Computed values

crystal; symmetry; case; functional; remark; result
orthorhombic bismuth indium sulfide (Bi3InS6); Cmc2_1; n-type carriers; HSE06 + spin-orbit coupling; -; "peak thermoelectric power factor per relaxation time at 300 K 7.1 ×10¹⁰ W/(m K² s); peak thermoelectric power factor per relaxation time at 600 K 15 ×10¹⁰ W/(m K² s); peak thermoelectric power factor per relaxation time at 900 K 21 ×10¹⁰ W/(m K² s)"
monoclinic AgP3Se6; C2; holes; r2SCAN + spin-orbit coupling; The undoped crystal's own electrons and holes change the coefficient by 10 μV/K or more up to 10¹⁸ per cm³ at 900 K, and the second set's often at heavier doping and lower temperature too. Those values hang on the gap, and on giving electrons and holes the same relaxation time. r2SCAN usually makes a gap too narrow. HSE06 gives these bands a gap of 1.38 eV; "peak thermoelectric power factor per relaxation time at 300 K 6.3 ×10¹⁰ W/(m K² s); peak thermoelectric power factor per relaxation time at 600 K 17 ×10¹⁰ W/(m K² s); peak thermoelectric power factor per relaxation time at 900 K 26 ×10¹⁰ W/(m K² s)"
K2H7P3O9; P-1; electrons; HSE06 + spin-orbit coupling; -; "peak thermoelectric power factor per relaxation time at 300 K 8.1 ×10¹⁰ W/(m K² s); peak thermoelectric power factor per relaxation time at 600 K 8.8 ×10¹⁰ W/(m K² s); peak thermoelectric power factor per relaxation time at 900 K 9.0 ×10¹⁰ W/(m K² s)"
calcium magnesium orthosilicate olivine; -; n-type carriers; HSE06 + spin-orbit coupling; -; "peak thermoelectric power factor per relaxation time at 300 K 2.8 ×10¹⁰ W/(m K² s); peak thermoelectric power factor per relaxation time at 600 K 7.8 ×10¹⁰ W/(m K² s); peak thermoelectric power factor per relaxation time at 900 K 14 ×10¹⁰ W/(m K² s)"
trigonal scandium aluminum fluoride (Sc2AlF9); P-3m1; n-type carriers; HSE06 + spin-orbit coupling; -; "peak thermoelectric power factor per relaxation time at 300 K 30 ×10¹⁰ W/(m K² s); peak thermoelectric power factor per relaxation time at 600 K 39 ×10¹⁰ W/(m K² s); peak thermoelectric power factor per relaxation time at 900 K 41 ×10¹⁰ W/(m K² s)"
cubic perovskite cesium strontium fluoride; -; holes; r2SCAN + spin-orbit coupling; -; "peak thermoelectric power factor per relaxation time at 300 K 65 ×10¹⁰ W/(m K² s); peak thermoelectric power factor per relaxation time at 600 K 67 ×10¹⁰ W/(m K² s); peak thermoelectric power factor per relaxation time at 900 K 59 ×10¹⁰ W/(m K² s)"
rhombohedral AlSiTe; R-3m; n-type carriers; r2SCAN + spin-orbit coupling; The undoped crystal's own electrons and holes change the coefficient by 10 μV/K or more up to 10¹⁸ per cm³ at 900 K, and the second set's often at heavier doping and lower temperature too. Those values hang on the gap, and on giving electrons and holes the same relaxation time. r2SCAN usually makes a gap too narrow. HSE06 gives these bands a gap of 1.44 eV; maximum power factor per unit relaxation time (PF/τ) for Seebeck magnitudes ≥ 100 μV/K at 300 K 24 ×10¹⁰ W/(m K² s)
half-Heusler IrHfSb; F-43m; holes; r2SCAN + spin-orbit coupling; -; "peak thermoelectric power factor per relaxation time at 300 K 7.3 ×10¹⁰ W/(m K² s); peak thermoelectric power factor per relaxation time at 600 K 26 ×10¹⁰ W/(m K² s); peak thermoelectric power factor per relaxation time at 900 K 56 ×10¹⁰ W/(m K² s)"
Ba3SiO; Pnma; electrons; r2SCAN + spin-orbit coupling; The undoped crystal's own electrons and holes change the coefficient by 10 μV/K or more up to 10¹⁹ per cm³ at 600 K and up to 10¹⁹ at 900 K, and the second set's often at heavier doping and lower temperature too. Those values hang on the gap, and on giving electrons and holes the same relaxation time. r2SCAN usually makes a gap too narrow. HSE06 gives these bands a gap of 0.60 eV; "maximum power factor per unit relaxation time (PF/τ) for Seebeck magnitudes ≥ 100 μV/K at 300 K 3.3 ×10¹⁰ W/(m K² s); maximum power factor per unit relaxation time (PF/τ) for Seebeck magnitudes ≥ 100 μV/K at 600 K 17 ×10¹⁰ W/(m K² s)"
monoclinic GeNb2O6; C2/c; holes; r2SCAN + spin-orbit coupling; -; "peak thermoelectric power factor per relaxation time at 300 K 10 ×10¹⁰ W/(m K² s); peak thermoelectric power factor per relaxation time at 600 K 16 ×10¹⁰ W/(m K² s); peak thermoelectric power factor per relaxation time at 900 K 18 ×10¹⁰ W/(m K² s)"
trigonal ytterbium(II) iodide; P-3m1; n-type carriers; r2SCAN + spin-orbit coupling; The undoped crystal's own electrons and holes change the coefficient by 10 μV/K or more up to 10¹⁸ per cm³ at 300 K, up to 10²⁰ at 600 K and up to 10²⁰ at 900 K, and the second set's often at heavier doping and lower temperature too. Those values hang on the gap, and on giving electrons and holes the same relaxation time. r2SCAN usually makes a gap too narrow. HSE06 gives these bands a gap of 2.43 eV; "peak thermoelectric power factor per relaxation time at 300 K 18 ×10¹⁰ W/(m K² s); peak thermoelectric power factor per relaxation time at 600 K 49 ×10¹⁰ W/(m K² s); peak thermoelectric power factor per relaxation time at 900 K 80 ×10¹⁰ W/(m K² s)"
monoclinic strontium platinum arsenide (SrPt4As6); C2/c; n-type carriers; r2SCAN + spin-orbit coupling; The undoped crystal's own electrons and holes change the coefficient by 10 μV/K or more up to 10¹⁹ per cm³ at 600 K and up to 10¹⁹ at 900 K, and the second set's often at heavier doping and lower temperature too. Those values hang on the gap, and on giving electrons and holes the same relaxation time. r2SCAN usually makes a gap too narrow. HSE06 gives these bands a gap of 0.49 eV; "peak thermoelectric power factor per relaxation time at 300 K 5.7 ×10¹⁰ W/(m K² s); peak thermoelectric power factor per relaxation time at 600 K 15 ×10¹⁰ W/(m K² s); peak thermoelectric power factor per relaxation time at 900 K 26 ×10¹⁰ W/(m K² s)"
SrAgScS3; P21/m; electrons; HSE06 + spin-orbit coupling; -; "peak thermoelectric power factor per relaxation time at 300 K 4.3 ×10¹⁰ W/(m K² s); peak thermoelectric power factor per relaxation time at 600 K 11 ×10¹⁰ W/(m K² s); peak thermoelectric power factor per relaxation time at 900 K 18 ×10¹⁰ W/(m K² s)"
tetragonal Cu2YLaO2Te2; P4mm; n-type carriers; r2SCAN + spin-orbit coupling; -; "peak thermoelectric power factor per relaxation time at 300 K 7.3 ×10¹⁰ W/(m K² s); peak thermoelectric power factor per relaxation time at 600 K 21 ×10¹⁰ W/(m K² s); peak thermoelectric power factor per relaxation time at 900 K 37 ×10¹⁰ W/(m K² s)"
orthorhombic calcium indate; Pnma; n-type carriers; r2SCAN + spin-orbit coupling; -; "peak thermoelectric power factor per relaxation time at 300 K 2.2 ×10¹⁰ W/(m K² s); peak thermoelectric power factor per relaxation time at 600 K 6.1 ×10¹⁰ W/(m K² s); peak thermoelectric power factor per relaxation time at 900 K 11 ×10¹⁰ W/(m K² s)"
orthorhombic vanadium molybdenum oxide (V2MoO8); Cmm2; holes; r2SCAN + spin-orbit coupling; The undoped crystal's own electrons and holes change the coefficient by 10 μV/K or more up to 10¹⁸ per cm³ at 900 K, and the second set's often at heavier doping and lower temperature too. Those values hang on the gap, and on giving electrons and holes the same relaxation time. r2SCAN usually makes a gap too narrow. HSE06 gives these bands a gap of 2.12 eV; "peak thermoelectric power factor per relaxation time at 300 K 13 ×10¹⁰ W/(m K² s); peak thermoelectric power factor per relaxation time at 600 K 26 ×10¹⁰ W/(m K² s); peak thermoelectric power factor per relaxation time at 900 K 38 ×10¹⁰ W/(m K² s)"